First-principles data

Within DFT (r2SCAN), SrIr2B2 (Fddd) is found to have a percent change of axes for 1 percent of volume (a) of 0.38, a percent change of axes for 1 percent of volume (b) of 0.29 and a percent change of axes for 1 percent of volume (c) of 0.33.
Electrons in MgS (F-43m) was studied in r2SCAN+SOC, where its highest power factor over relaxation time (with a coefficient of at least 100 microvolt per K, 300 K) equals 2.8 ×10¹⁰ W/(m K² s) and its highest power factor over relaxation time (with a coefficient of at least 100 microvolt per K, 600 K) equals 26 ×10¹⁰ W/(m K² s).
PdGeS3 (C2/m) (600 K) was studied in r2SCAN+rVV10, where its median speed (heat carriers along the best direction) equals 2.8 km/s and its median lifetime (heat carriers along the best direction) equals 9.7 ps.
KGd2CuS4 (Cmcm) (300 K) was studied in DFT (r2SCAN), where its lattice thermal conductivity equals 3.0 W/(m K), its isotopically pure lattice thermal conductivity equals 3.0 W/(m K), its lattice thermal conductivity in 100 nm grains equals 2.0 W/(m K), its lattice thermal diffusivity equals 1.8 mm²/s, its isochoric heat capacity equals 1.66 MJ/(m³ K) and its heat capacity weighted anharmonic linewidth percent of frequency equals 2.1.